Calculated properties

r²SCAN+rVV10 and r²SCAN predicts that C24H20BRb (space group I-42m) has a second-order elastic constant C<sub>11</sub> of 13.3 GPa, a second-order elastic constant C<sub>12</sub> of 8.4 GPa, a second-order elastic constant C<sub>13</sub> of 6.6 GPa, a second-order elastic constant C<sub>33</sub> of 22.6 GPa, a second-order elastic constant C<sub>44</sub> of 4.0 GPa and a second-order elastic constant C<sub>66</sub> of 8.8 GPa.